Calculated properties

Calculations on the (100) surface of TiWO5 [Pmn21] (5.7 Å film) with LDA (remark: doubtful: it includes the strain energy of another functional's geometry) yield a specific surface energy of 0.90 J/m2.